At the GGA-PBEsol level, RhNiCu2 [I-4m2] shows a volume of 11.8 A^3/atom. According to r²SCAN, tetragonal Ag6InAu [P4/mmm] has a crystal density of 11.14 g/cc, an average nearest-neighbor distance of 2.916 angstrom, a mean nearest-neighbour (NN) distance of indium for a coordination number of 12 of 2.947 angstrom and a mean nearest-neighbour (NN) distance of gold for a coordination number of 12 of 2.923 angstrom. According to r²SCAN, the (101) face of tetragonal Y2Ti2O5S2 [I4/mmm] (11.1 Å film) has a surface energy σ of 1.06 J/m^2. At the GGA-PBEsol level, the (010) face of orthorhombic CoPt6Ni5 [Cmmm] (17.1 Å film) shows a surface energy σ of 2.41 J/m^2. At the HISS level, the (001) face of tetragonal Tl2HgSiTe4 [I-42m] (7.0 Å film) (remark: doubtful: it includes the strain energy of another functional's geometry) shows a surface energy σ of 0.65 J/m^2. According to r²SCAN, the (100) face of monoclinic ordered Cd0.4Zn0.6S0.2Se0.8 [C2] (4.6 Å film) has an ionisation energy of 6.22 eV. According to HSEsol, the (100) surface of Zr4NbN4 [I4/m] (10.6 Å film) has a workfunction of 2.43 eV. According to LDA, monoclinic HfAg4Au4 [Cm] (remark: doubtful: it includes the strain energy of another functional's geometry) has an E_mix (ref. HfAu8 and HfAg8, both I4/mmm) of -45.67 meV atom⁻¹. According to HSE, Sb replacing Mg in monoclinic ordered Mg0.4Cd0.6S0.2Te0.8 [Cm] (1 in 6) (remark: doubtful: it includes the strain energy of another functional's geometry) has an energy of substitution of 3.58 eV. According to optPBE-vdW, the (11-20) face of hexagonal TaNiGa [P-6m2] (10.3 Å film) has a DOS within ~0.2 eV of EF of 0.828 states/eV per atom. According to HSE, tetragonal YCoSi [P4/nmm] has a calculated bandgap energy of 0.00 eV. According to TPSS, the (010) face of monoclinic IrSb2 [P21/c] (6.6 Å film) has an electron affinity (EA) of 4.39 eV. According to HISS, the (101) face of tetragonal V8Cr [I4/mmm] (11.1 Å film) (remark: doubtful: it includes the strain energy of another functional's geometry) has a surface energy σ of 2.74 J/m^2. According to HSEsol, orthorhombic Ti3Sn has a calculated bandgap energy of 0.00 eV. At the r²SCAN level, monoclinic Sr2AgCuBiAs [Cm] shows a volume of 26.4 A^3/atom. At the MACE-MPA-0 (machine-learned potential) level, monoclinic Mg2Zn4Se2S3Te [Cm] shows a Hill-averaged shear modulus GH of 21.78 GPa, a VRH-averaged elastic modulus E of 57.27 GPa, a highest Γ-point phonon frequency of the simulation cell of 337.3 cm-1, an E_mix (ref. Mg2Zn4Se5Te and Mg2Zn4S5Te, both Cm) of -2.642 meV atom⁻¹, a Voigt-Reuss-Hill Poisson ratio ν_VRH of 0.315 and a polycrystalline P-wave velocity of 4.489 km s⁻¹.